Sr3(AsO4)2 (space group R-3m) by r2SCAN meta-GGA -> mean Bader basin volume (Sr) 16.4 Å³, mean Bader basin volume (As) 7.4 Å³, mean Bader basin volume (O) 14.6 Å³
ScOsB2 (space group Pnma) by r2SCAN meta-GGA -> quadrupole coupling size (B) 0.557 MHz, highest NQR line (B) 0.295 MHz